Computed values

Calculations on Ti replacing Hf next to H at an interstitial site (Ti(Hf)–H(i)) in ferroelectric orthorhombic hafnium oxide (charge-state-specific ground-state geometry) with DFT (r2SCAN) (remark: the supercell may bias an open shell's anisotropy; not checked against measurements) yield a lowest principal elastic dipole moment at charge 0 (positive sign: defect expands the lattice) of -3.3 eV, a middle principal value of the elastic dipole tensor Pij at q = 0 (positive = expands the crystal) of -0.1 eV and a largest principal value of the elastic dipole tensor in charge state 0 (positive for lattice expansion) of 2.3 eV. Calculations on the exchange reaction HfH(CH3O)3(g) + SiH4(g) → HfH2(CH3O)2(g) + SiH3OCH3(g) with ωB97X-D3(BJ) yield an activation entropy at 298 K and 1 bar relative to the separated reactants on the singlet surface of -149.2 J/(mol K) and a zero-point energy of the singlet transition state relative to the separated reactants of 10.3 kJ/mol. With r²SCAN+rVV10 on rescaled r²SCAN geometries, we obtain for interstitial S diffusion in molybdenum disilicide (MoSi2) (I4/mmm) (remark: not checked against measurements) an energy barrier to diffusion parallel to the (001) plane uncorrected for zero-point vibrations of 1.11 eV and an activation energy for migration in the (001) plane including r2SCAN zero-point energy of 1.10 eV. With TASK on r²SCAN+rVV10 geometries, we obtain for a shorted Hf0.5Zr0.5O2-based FeCAP (Pca21 phase, (111) orientation) with Rh(111) electrodes (6 cation planes thick, ordered alloy, fcc Rh strained to fit the film, abrupt single-domain model, polarization counted from cubic fluorite, with 1/2 F added for each outermost cation at its top interface, polarized away from the top interface) (remark: the same calculation in HSE06 missed its lab check) a Φn (P pointing away from the interface) of 2.47 eV, a Schottky barrier for electrons ΦBn (P toward the contact) of 2.60 eV, a Schottky barrier for holes ΦBp (P away from the contact) of 2.88 eV and a depth of the valence-band maximum below the electrode Fermi level (P toward the interface) of 2.75 eV. Calculations on the reaction SH* → S* + H* (decomposition of an adsorbed fragment; the group's H moves to a surface Sb atom that is three or more bonds from its site, and its S atom bonds to a surface Sb atom that is bonded to its site) at two bonded surface atoms (Ga-SH and Sb-H) on otherwise unpassivated GaSb(110) surface (1.58 nm² surface cell) with transition-state theory on RPBE//r²SCAN+rVV10 (remark: r2SCAN+rVV10 missed its lab check on barriers) yield a log10 k (k in s⁻¹) at 400 °C of 0.2, a log10 k (k in s⁻¹) at 550 °C of 2.5 and a log10 k (k in s⁻¹) at 700 °C of 4.0. With harmonic transition-state theory on rev-vdW-DF2, we obtain for the reaction Si3H8* → SiH3SiH2* + SiH3* on Si-terminated C54-TiSi2(111) precovered with 4.4 CH3CH(CH3)O per nm² (1.36 nm² cell) (remark: this method missed its lab check on clean surfaces' barriers; the layer has a lower arrangement that the search missed; the saddle has no imaginary mode on a rigid slab; the surface itself rearranges; counts from the reactant's rearranged layer; the top may be too high, as its layer is in a higher form than the reactant's; the search may have missed a lower arrangement of the layer) a log10(reaction probability per collision from the gas) at 300 °C, site blocking by the layer ignored of -26.2. Calculations on gaseous nBuOH (name: 1-butanol) with binary-encounter-Bethe (BEB) theory on G0W0 levels//ωB97X-D3(BJ) (remark: this method missed its lab check) yield a maximum total electron ionization cross section σ_max of 13.7 Å². With HISS, we obtain for a V_O–NH complex near the a-Al2O3/β-Ga2O3(-201) interface (site 1.1 Å deep in the β-Ga2O3 layer from interface 1) (remark: one site in one model; not checked against measurements) a passivation reaction energy (negative if exothermic) exchanging atoms with N2 molecules and H2 molecules (Fermi level at mid-gap of β-Ga2O3) of -1.19 eV and a passivation reaction energy (negative if exothermic) from NH3, releasing H2 (Fermi level at mid-gap of β-Ga2O3) of 0.03 eV. With hybrid DFT (HSE06), we obtain for In_Si near the a-SiO2/a-InGaZnO4 interface (a-SiO2 side, 5.8 Å from interface 2, site with 4 O nearest neighbors) (remark: one site in one model; involves a charge at which the stack's own anions bond to each other; not converged with the cell's size; this method missed its lab check) a +1/-1 trap level above the valence band edge of amorphous SiO2 of 2.30 eV and a trap depth below the conduction band of amorphous SiO2, +1/-1 transition of 5.17 eV. Calculations on a C atom (bonded to 3 H and C; one of 2 alike) of intact adsorbed iPrOH on Mo(110) slab with a p(2×1) array of O adatoms in threefold-coordinated hollows (½ monolayer) (coverage 0.89 × 10¹⁴ cm⁻²) with r²SCAN ΔSCF on r²SCAN+rVV10 geometries (remark: not checked against measurements) yield an initial-state part of the C 1s shift (relative to C bonded to 3 H and C in gaseous iPrOH, a mean over 2 such atoms, after adding the adsorbate-free surface's work function) of 1.42 eV. Calculations on α-quartz SiO2(0001) with 9.7 F per nm², after replacing 2.1 O per nm² by 2 F each (1.44 nm² cell) with r²SCAN+rVV10 (remark: from a provisional projection) yield a F-Si ICOHP (avg.), added F attached to 1 Si of -9.18 eV and a mean ICOBI per F–Si bond, added F with 1 Si neighbors of 0.68. Calculations on the mean spectrum of 8 random O atoms in In-Zn-O in the amorphous phase (In:Zn at. ratio 1:5) (pristine, quenched model 4, 1 eV broadening, energies calibrated against the measured ZnO peak) with LAK with a full core hole on r²SCAN geometries (remark: such values missed their lab check; a learned potential made the glass) yield an E_onset (O K-edge, σ = 0.25 Mb) of 531.69 eV, an O K-edge absorption centroid position in the 528–548 eV window of 538.61 eV, a 1st peak energy in O K-XANES (of 2 peaks) of 534.8 eV and an O K-edge XAS peak position (peak 2 of 2) of 538.2 eV. With HSE06 on r²SCAN geometries, we obtain for an O atom (bonded to 2 In and 1 Zn; 2.61 Å from the defect) at an O vacancy with one H 3.8 Å away (charge -1; as H on metal; the missing O was bonded to 3 In and 1 Zn; the metals nearest to the vacant site are Zn at 1.8 Å, In at 1.8 Å, In at 2.2 Å, Zn at 2.9 Å and In at 3.2 Å) in In-Zn-O in the amorphous phase (In:Zn at. ratio 2:1) (remark: such values missed their lab check; a learned potential made the glass; it may ionize in a larger cell; metals trap two of the electrons, and in HSE06 such forms are almost never as stable as charge +1) a ¹⁷O C_Q of 3.99 MHz. Calculations on Al on Zr's site next to Ta on Hf's site in HfZrO4 (Pc) (polar orthorhombic phase, Hf and Zr in alternate (001) planes, charge +1, spin 1/2, about C1 symmetry, nucleus: Ta with 7 O at 1.93 to 2.22 Å, part of the defect, 3.25 Å from the atom with the most spin) with hybrid DFT (HSE06) (remark: transition-metal guests' couplings missed their lab check; a lower, rearranged state exists; the PAW potential made test molecules' isotropic parts too large; the isotropic part lacks core polarization; in a test radical the isotropic part was over 25% off the all-electron value) yield an isotropic hyperfine coupling constant of ¹⁸¹Ta of -4.70 MHz. Calculations on the etch step (*Ge)3GeF + H2O(g) + H2O(g) → (*Ge)3Ge(OH) + HF(g) + H2O(g) (H2O replacing F, with a second H2O as the proton's relay) on Ge(111) terminated with one F per outermost Ge atom (1.25 nm² surface cell) with ωB97M-V//r²SCAN+rVV10 with a CCSD(T) cluster correction (remark: not checked against measurements) yield a ΔEco-ads of the two molecules prior to reaction (negative means binding) of -0.94 eV, a reaction energy from the separated reactants to the separated products of 0.06 eV, a reaction energy with products still adsorbed, relative to the separated reactants of -1.02 eV and a desorption energy of the two gaseous products together of 1.09 eV. Calculations on an isolated Ag adatom on Cu(100) under 1.5% biaxial compressive strain with DFT (PBEsol) (remark: the same calculation in r2SCAN+rVV10 missed its lab check on metal adatoms) yield an energy change on adsorbing an isolated atom on the surface (negative if bound) of -2.765 eV. With ωB97M-V/C-PCM//B3LYP-D4, we obtain for the aqueous cleavage of the Si-Sb bond of SiH2(OH)-SbH2 (a cluster model of antimony-doped silicon) by F⁻ with NH4⁺ (3 further explicit waters, etchant at 1 mol/L, its parts already together, associative path) (remark: this method missed its lab check) a complexation free energy at 25 °C (reactant complex minus separated reactants) of 25.3 kJ/mol, a relative free energy ΔG of the adduct IM1 at 25 °C (separated reactants taken as zero) of 13.0 kJ/mol, a G(INT2) − G(separated reactants) at 25 °C (bond broken, new group on the center) of -5.0 kJ/mol, a TS3 free energy referenced to the free reactants (H transfer, 25 °C) of 13.5 kJ/mol and a Gibbs free energy of the product complex relative to the separated reactants at 25 °C of -47.3 kJ/mol. With PBEsol on HSE06 geometries, we obtain for Ga on Sn's site next to Nb on Sn's site in rutile SnO2 (P42/mnm) (charge +1, spin 1/2, about Cs symmetry, nucleus: Sn with 6 O at 2.06 to 2.07 Å, 4.67 Å from the atom with the most spin) (remark: the isotropic part lacks core polarization) an a_iso(¹¹⁹Sn) of 27.8 MHz and an anisotropic ¹¹⁹Sn hyperfine coupling constant b (A∥ = a + 2b) of 0.41 MHz. Calculations on gaseous Ni(OH)2 (name: dihydroxonickel) with binary-encounter-Bethe (BEB) theory on G0W0 levels//ωB97X-D3(BJ) (remark: not checked against measurements) yield a total electron impact ionisation cross-section at 100 eV of 7.74 Å², a total electron impact ionisation cross-section at 200 eV of 7.04 Å², a total electron impact ionisation cross-section at 500 eV of 4.76 Å² and a total electron impact ionisation cross-section at 1000 eV of 3.08 Å². With PBEsol on r²SCAN geometries, we obtain for the recoil ejection of F from the surface of monolayer MoS2 with 2.9 F per nm² added (1.40 nm² slab at 0 K, outermost F launched along the outward normal, 1 bond to substrate Mo) (remark: not checked against measurements) an E_removal (neutral F to infinite separation, unrelaxed) of 5.43 eV. Calculations on tetragonal (P42/nmc) HfO2 with La on 6.25% of the cation sites and compensating vacancies on 1.56% of the O sites (clamped to the polar phase's (111) plane at -1% biaxial strain, in its own lowest orientation, one quasi-random Hf30La2O63 cell) with r²SCAN+rVV10 (remark: this method missed its lab check; the tetragonal cell is distorted, and is tetragonal only on average) yield an energy relative to the polar orthorhombic Pca2_1 film of 27.4 meV per formula unit. Calculations on Nb replacing Ta (NbTa) in tantalum disilicide (TaSi2) (P6222) (chemical potentials bounded by the elemental phases or spontaneous vacancy formation, competing compounds not considered) with PBEsol on r²SCAN geometries (remark: not checked against measurements) yield a Nb impurity formation energy in the Ta-rich limit, referenced to bulk Nb of -0.24 eV and a Nb impurity formation energy in the Si-rich limit, referenced to bulk Nb of -1.99 eV. Calculations on Ti substituting for Al at the coincidence interface of Al3Sc(111) with Ta-terminated WC-type TaN(0001) (substituting for Al 3.6 Å from the interface plane, one solute atom per 0.87 nm², matched at 1:4 surface cells, rotated by 0°, TaN strained by -1.6% and -1.6%) with DFT (r2SCAN) (remark: not checked against measurements; an idealized interface, with no sites tried inside the TaN) yield an energy change on moving the solute from a substitutional site in bulk Al3Sc to the segregation site of 0.34 eV. With hybrid DFT (HSE06), we obtain for O at an interstitial site (O(i)) in Ga3AlP4 (P-43m) (alloy with ordered site occupancies) a nearest-neighbour O–Al distance, charge state -2 of 1.84 Å.